Computed values

| Compound | System | Method | Remark | Result |
|---|---|---|---|---|
| manganese cluster (n = 4) on a bare InP(110) substrate | most favorable adsorption geometry found, cluster unreacted with the surface | r²SCAN+rVV10 | this method missed its lab check; an atom lies within the surface; the intact adatom is only metastable; rests on an intact structure that is metastable against reacting with the surface; its magnetic state differs between methods | cluster binding energy per atom vs. separated adatoms on the surface (positive = bound) 0.45 eV; detachment energy of one atom to an isolated adatom 0.92 eV |
| a 5-atom Fe cluster on monolayer 1T-PtSe2 | lowest form found, unreacted with the surface | PBEsol | the same calculation in r2SCAN+rVV10 missed its lab check; rests on an intact structure that is metastable against reacting with the surface | cluster binding energy per atom vs. separated adatoms on the surface (positive = bound) 0.84 eV; detachment energy of one atom to an isolated adatom 1.16 eV; excess energy per atom relative to the bulk metal 1.98 eV; binding energy per atom relative to free atoms (positive = bound) 3.67 eV |
| a 6-atom Zn cluster on monolayer MoSe2 | lowest form found, unreacted with the surface | HSE06+D3(BJ)//r²SCAN+rVV10 | the same calculation in r2SCAN+rVV10 missed its lab check; a larger cell may hold a lower, longer shape | cluster binding energy per atom vs. separated adatoms on the surface (positive = bound) 0.18 eV; binding energy per atom relative to free atoms (positive = bound) 0.62 eV; reaction energy for dissociation into adsorbed fragments of 4 and 2 atoms 0.89 eV |
| Ag(111)-supported Re3 cluster | most favorable adsorption geometry found, cluster unreacted with the surface | PBEsol | the same calculation in r2SCAN+rVV10 missed its lab check | cluster binding energy per atom vs. separated adatoms on the surface (positive = bound) 2.60 eV; detachment energy of one atom to an isolated adatom 4.12 eV; excess energy per atom relative to the bulk metal 3.71 eV; binding energy per atom relative to free atoms (positive = bound) 5.08 eV |
| Ru_2/Si(100)-(2×1) with each dimer capped by one OH and one H, all OH groups lying along one side of the row | lowest energy found, reactions with the surface allowed | PBEsol | the same calculation in r2SCAN+rVV10 missed its lab check; may include a change of the surface itself; an atom lies within the surface; the lowest form lies wholly beneath the top layer; it reacts with the surface, and a lower structure may well be missing | cluster binding energy per atom vs. separated adatoms on the surface (positive = bound) 0.56 eV; excess energy per atom relative to the bulk metal 0.37 eV; binding energy per atom relative to free atoms (positive = bound) 7.40 eV |
| 3-atom Mg cluster on TiN(111) capped by 1 ML NH occupying the N sites of the following layer | most favorable adsorption geometry found, cluster unreacted with the surface | RPBE | the same calculation in r2SCAN+rVV10 missed its lab check; an idealized termination | cluster binding energy per atom vs. separated adatoms on the surface (positive = bound) 0.10 eV; detachment energy of one atom to an isolated adatom 0.13 eV; excess energy per atom relative to the bulk metal 0.36 eV; binding energy per atom relative to free atoms (positive = bound) 0.98 eV |
| supported Au_4 cluster on 1L SnS₂ (1T polytype) | most favorable adsorption geometry found, cluster unreacted with the surface | r²SCAN+rVV10 | this method missed its lab check; rests on an intact structure that is metastable against reacting with the surface | cluster binding energy per atom vs. separated adatoms on the surface (positive = bound) 0.84 eV; detachment energy of one atom to an isolated adatom 0.85 eV |
| rhenium cluster (n = 2) on a bare GaAs(110) substrate | most favorable adsorption geometry found, cluster unreacted with the surface | r²SCAN+rVV10 | this method missed its lab check; may include a change of the surface itself; an atom lies within the surface; rests on an intact structure that is metastable against reacting with the surface; the flat form isn't level | cluster binding energy per atom vs. separated adatoms on the surface (positive = bound) 0.67 eV; detachment energy of one atom to an isolated adatom 1.34 eV; excess energy per atom relative to the bulk metal 3.46 eV; binding energy per atom relative to free atoms (positive = bound) 4.50 eV |
| supported Al_6 cluster on 1L HfS₂ (1T polytype) | most favorable adsorption geometry found, cluster unreacted with the surface | PBEsol | the same calculation in r2SCAN+rVV10 missed its lab check; a larger cell may hold a lower, longer shape | cluster binding energy per atom vs. separated adatoms on the surface (positive = bound) -0.05 eV; detachment energy of one atom to an isolated adatom -0.02 eV; excess energy per atom relative to the bulk metal 1.01 eV; binding energy per atom relative to free atoms (positive = bound) 2.80 eV; reaction energy for dissociation into adsorbed fragments of 4 and 2 atoms -0.32 eV; reaction energy for dissociation into adsorbed fragments of 3 and 3 atoms -0.13 eV |
| a 3-atom Fe cluster on Mo(110), with half a layer of O in threefold hollows (2×1) | lowest form found, including any reaction with the surface | r²SCAN+rVV10 | this method missed its lab check; it reacts with the surface, and a lower structure may well be missing; its magnetic state differs between methods | cluster binding energy per atom vs. separated adatoms on the surface (positive = bound) 0.59 eV; excess energy per atom relative to the bulk metal 0.94 eV; binding energy per atom relative to free atoms (positive = bound) 3.95 eV |
| a 4-atom W cluster on α-cristobalite SiO2(101) with 2.4 OSiMe3 and 2.4 OH per nm² | lowest form found, unreacted with the surface | r²SCAN+rVV10 | this method missed its lab check; may include a change of the surface itself; an atom lies within the surface; rests on an intact structure that is metastable against reacting with the surface | cluster binding energy per atom vs. separated adatoms on the surface (positive = bound) 3.37 eV; detachment energy of one atom to an isolated adatom 5.04 eV; excess energy per atom relative to the bulk metal 4.45 eV; binding energy per atom relative to free atoms (positive = bound) 3.90 eV; reaction energy for dissociation into adsorbed fragments of 2 and 2 atoms 5.32 eV |
| magnesium cluster (n = 3) on a bare AlN(101̄0) substrate | most favorable adsorption geometry found, cluster unreacted with the surface | rev-vdW-DF2 | the same calculation in r2SCAN+rVV10 missed its lab check | cluster binding energy per atom vs. separated adatoms on the surface (positive = bound) -0.02 eV; excess energy per atom relative to the bulk metal 0.07 eV; binding energy per atom relative to free atoms (positive = bound) 1.30 eV |
| Pd_6 on bare wz-ZnO(101̄0) | most favorable adsorption geometry found, cluster unreacted with the surface | rev-vdW-DF2 | the same calculation in r2SCAN+rVV10 missed its lab check | cluster binding energy per atom vs. separated adatoms on the surface (positive = bound) 0.88 eV; detachment energy of one atom to an isolated adatom 1.20 eV; excess energy per atom relative to the bulk metal 1.19 eV; binding energy per atom relative to free atoms (positive = bound) 2.83 eV; reaction energy for dissociation into adsorbed fragments of 4 and 2 atoms 1.89 eV; reaction energy for dissociation into adsorbed fragments of 3 and 3 atoms 1.81 eV |
| Ir(111)-supported Bi4 cluster | most favorable adsorption geometry found, cluster unreacted with the surface | r²SCAN+rVV10 | this method missed its lab check | cluster binding energy per atom vs. separated adatoms on the surface (positive = bound) -0.14 eV; detachment energy of one atom to an isolated adatom -0.28 eV; binding energy per atom relative to free atoms (positive = bound) 4.24 eV; reaction energy for dissociation into adsorbed fragments of 2 and 2 atoms -0.39 eV |
| Pd_2 on β-Si₃N₄(101̄0) (4.5 NH₂ nm⁻² and 4.5 NH nm⁻²) | most favorable adsorption geometry found, cluster unreacted with the surface | r²SCAN+rVV10 | this method missed its lab check; may include a change of the surface itself | cluster binding energy per atom vs. separated adatoms on the surface (positive = bound) 0.25 eV; detachment energy of one atom to an isolated adatom 0.51 eV |
| a 4-atom Ir cluster on bare monoclinic ZrO2(-111) | lowest form found, unreacted with the surface | HSE06+D3(BJ)//r²SCAN+rVV10 | the same calculation in r2SCAN+rVV10 missed its lab check; rests on an intact structure that is metastable against reacting with the surface | cluster binding energy per atom vs. separated adatoms on the surface (positive = bound) 1.74 eV; reaction energy for dissociation into adsorbed fragments of 2 and 2 atoms 2.85 eV |
| supported W cluster (6 atoms) on clean TiO₂(110) in the rutile structure | most favorable adsorption geometry found, cluster unreacted with the surface | r²SCAN+rVV10 | this method missed its lab check; rests on an intact structure that is metastable against reacting with the surface; depends on the slab's thickness | cluster binding energy per atom vs. separated adatoms on the surface (positive = bound) 1.96 eV; reaction energy for dissociation into adsorbed fragments of 4 and 2 atoms 3.62 eV; reaction energy for dissociation into adsorbed fragments of 3 and 3 atoms 4.79 eV |
| Cu(111)-supported Zn5 cluster | most favorable adsorption geometry found, cluster unreacted with the surface | PBEsol | the same calculation in r2SCAN+rVV10 missed its lab check; a larger cell may hold a lower, longer shape | cluster binding energy per atom vs. separated adatoms on the surface (positive = bound) 0.12 eV; detachment energy of one atom to an isolated adatom 0.33 eV; excess energy per atom relative to the bulk metal 0.04 eV; binding energy per atom relative to free atoms (positive = bound) 1.54 eV; reaction energy for dissociation into adsorbed fragments of 3 and 2 atoms 0.34 eV |
| bismuth cluster (n = 3) on a bare TiC(100) substrate | most favorable adsorption geometry found, cluster unreacted with the surface | r²SCAN+rVV10 | this method missed its lab check | cluster binding energy per atom vs. separated adatoms on the surface (positive = bound) 0.54 eV; detachment energy of one atom to an isolated adatom 0.53 eV; binding energy per atom relative to free atoms (positive = bound) 2.80 eV |
| a 2-atom Co cluster on bare IrO2(110) | lowest form found, unreacted with the surface | RPBE | the same calculation in r2SCAN+rVV10 missed its lab check; may include a change of the surface itself; the thin slab distorts | cluster binding energy per atom vs. separated adatoms on the surface (positive = bound) 0.21 eV; detachment energy of one atom to an isolated adatom 0.43 eV |
| Rh(111)-supported Fe4 cluster | most favorable adsorption geometry found, cluster unreacted with the surface | PBEsol | the same calculation in r2SCAN+rVV10 missed its lab check | cluster binding energy per atom vs. separated adatoms on the surface (positive = bound) 0.26 eV; detachment energy of one atom to an isolated adatom 0.41 eV; excess energy per atom relative to the bulk metal 0.70 eV; binding energy per atom relative to free atoms (positive = bound) 4.95 eV; reaction energy for dissociation into adsorbed fragments of 2 and 2 atoms 0.77 eV |
| Ti_6 on clean tetragonal W₂N(001) (β-Mo₂N structure) | most favorable adsorption geometry found, cluster unreacted with the surface | RPBE | the same calculation in r2SCAN+rVV10 missed its lab check; the intact adatom is only metastable; a larger cell may hold a lower, longer shape; rests on an intact structure that is metastable against reacting with the surface; the surface is metastable, as it has a lower form | cluster binding energy per atom vs. separated adatoms on the surface (positive = bound) 0.48 eV; detachment energy of one atom to an isolated adatom 0.69 eV |
| iron cluster (n = 2) on a bare NiAl(110) substrate | most favorable adsorption geometry found, cluster unreacted with the surface | RPBE | the same calculation in r2SCAN+rVV10 missed its lab check | cluster binding energy per atom vs. separated adatoms on the surface (positive = bound) 0.06 eV; detachment energy of one atom to an isolated adatom 0.12 eV; excess energy per atom relative to the bulk metal 1.33 eV; binding energy per atom relative to free atoms (positive = bound) 2.94 eV |
| a 2-atom Ru cluster on bare C54-TiSi2(001) | lowest form found, including any reaction with the surface | r²SCAN+rVV10 | this method missed its lab check; may include a change of the surface itself; it reacts with the surface, and a lower structure may well be missing; the thin slab distorts; the surface is metastable, as it has a lower form | cluster binding energy per atom vs. separated adatoms on the surface (positive = bound) 0.07 eV |